{"formula": "a-GeSe2", "case": "one CH4 molecule, energetically preferred site in one glass model, centered 1.9 Å from the nearest atom of the unperturbed network, closest approach H–Se at 2.99 Å", "xc": "rev-vdW-DF2 on r2SCAN+rVV10 geometries", "remark": "not checked against measurements; a learned potential made the glass; counted from a lower form of the glass", "incorporation energy relative to the isolated gas species (negative if bound) [eV]": -0.24}
{"formula": "intermetallic NbAl3", "sg": "No. 139", "case": "V_Al–He complex, most stable inequivalent Al site, He with 4 Nb + 8 Al neighbours, including the vacancy formation energy, gaseous He reference, Al removed to elemental Al", "xc": "r2SCAN+rVV10 on rescaled r2SCAN geometries", "remark": "not checked against measurements", "E_sol (no ZPE) [eV]": 3.97, "E_sol incl. r2SCAN ZPE [eV]": 4.03}
{"formula": "Y interstitial in a-SiOCN with 11% H", "case": "+2 charge state, Fermi level at the middle of the gap, averaged over supercells using the most stable site in each", "xc": "DD-PBE0 on r2SCAN geometries", "remark": "not checked against measurements; the glass is a bond-switching model", "formation energy with μ_Y set to the energy of an isolated Y atom [eV]": -4.22}
{"formula": "intermetallic IrAl", "sg": "No. 221", "case": "lithium substitutional on aluminum", "xc": "r²SCAN", "remark": "not checked against measurements; the ideal crystal is unstable in this method; may not be converged with the cell's size", "dissolution energy of Li with elemental bulk Li and Al as reference states [eV]": -0.15}
{"formula": "Ta4N3", "sg": "I4/mmm", "case": "interstitial Na, vacancy-ordered rock-salt structure", "xc": "PBEsol on r2SCAN geometries", "remark": "not checked against measurements", "E_sol(Na) vs. bulk Na [eV]": 8.68}
{"formula": "Ge interstitial in a-Ta3N5", "case": "+4 charge state, Fermi level at the middle of the gap, averaged over supercells using the most stable site in each", "xc": "r2SCAN+rVV10 on r2SCAN geometries", "remark": "not checked against measurements; a learned potential made the glass", "solution energy with bulk germanium as the reference state [eV]": -1.64, "formation energy with μ_Ge set to the energy of an isolated Ge atom [eV]": -5.70}
{"formula": "intermetallic RhAl", "sg": "No. 221", "case": "iridium substitutional on aluminum", "xc": "PBEsol on r2SCAN geometries", "remark": "not checked against measurements", "dissolution energy of Ir with elemental bulk Ir and Al as reference states [eV]": 3.27}
{"formula": "a-La2O3", "case": "one He atom, energetically preferred site in one glass model, centered 0.63 Å from the nearest atom of the unperturbed network, closest approach He–La at 2.69 Å", "xc": "PBE0-D3(BJ) on r2SCAN+rVV10 geometries", "remark": "not checked against measurements; a learned potential made the glass; bonds of the glass change; counted from a lower form of the glass", "incorporation energy relative to the isolated gas species (negative if bound) [eV]": 0.22}
{"formula": "Ti2AlC", "sg": "P63/mmc", "case": "F trapped at a vacancy of Al, F next to 3 Ti, including the vacancy's formation, F taken from F2 gas, removed Al referred to the pure element", "xc": "r²SCAN", "remark": "not checked against measurements", "E_sol (no ZPE) [eV]": -1.95, "ZPE-corrected solution energy [eV]": -1.92}
{"formula": "zirconium boride ZrB2", "sg": "No. 191", "case": "V_B–Cl complex, Cl coordinated by 3 B and 6 Zr, vacancy formation energy included, Cl from HCl releasing H2, removed B referenced to elemental B", "xc": "r²SCAN", "remark": "not checked against measurements", "E_sol (no ZPE) [eV]": 8.84, "ZPE-corrected solution energy [eV]": 8.83}
{"formula": "Rh interstitial in a-Y2Si2O7", "case": "in the 0 charge state, mean over the most stable site of each cell", "xc": "r²SCAN", "remark": "not checked against measurements; a learned potential made the glass", "solution energy with bulk rhodium as the reference state [eV]": 3.05, "formation energy with μ_Rh set to the energy of an isolated Rh atom [eV]": -2.35}
{"formula": "In interstitial in a-In2O3", "case": "+3 charge state, Fermi level at the middle of the gap, averaged over supercells using the most stable site in each", "xc": "HSE06 on r2SCAN geometries", "remark": "not checked against measurements; a learned potential made the glass; the glass settled further in some cells", "formation energy with μ_In set to the energy of an isolated In atom [eV]": -6.77}
{"formula": "a-MgSiO3", "case": "one triplet O2 molecule, energetically preferred site in one glass model, centered 2.73 Å from the nearest atom of the unperturbed network, closest approach O–Mg at 2.68 Å", "xc": "PBE0-D3(BJ) on r2SCAN+rVV10 geometries", "remark": "not checked against measurements; a learned potential made the glass; the search can miss sites where the gas takes an electron or reacts", "incorporation energy relative to the isolated gas species (negative if bound) [eV]": -0.15}
{"formula": "tantalum nitride Ta4N5", "sg": "No. 87", "case": "potassium substitutional on tantalum", "xc": "PBEsol on r2SCAN geometries", "remark": "not checked against measurements", "dissolution energy of K with elemental bulk K and Ta as reference states [eV]": 5.60}
{"formula": "MoN", "sg": "Pnma", "case": "Fe on N's site, rich limits set by the pure elements or spontaneous vacancies, ignoring other compounds", "xc": "r²SCAN", "remark": "not checked against measurements; the perfect host can distort, which makes this less sure", "solution energy of Fe under Mo-rich conditions, relative to bulk Fe [eV]": 4.72, "solution energy of Fe under N-rich conditions, relative to bulk Fe [eV]": 5.75}
{"formula": "intermetallic TiAl3", "sg": "No. 139", "case": "cadmium substitutional on titanium", "xc": "r²SCAN", "remark": "not checked against measurements", "dissolution energy of Cd with elemental bulk Cd and Ti as reference states [eV]": 2.94}